Computed values

Compound & Symmetry & System & Theory & Result \\
\hline
CuHg$_3$AlO$_5$ & #14 & - & r²SCAN+rVV10 & formation energy -1.18 eV/atom \\
YIn$_3$O$_6$ & #191 & - & r2SCAN & calculated density 6.48 g/cm3; ΔE vs. competing phases 199 meV/atom; cohesive energy per atom 4.99 eV/atom \\
B2S & I41/amd & (100) surface & r2SCAN & surface energy per unit area 1.78 J m⁻² \\
Na$_3$Cu$_3$O$_4$ & #2 & - & r²SCAN+U & cell volume per atom 12.2 Å3/atom \\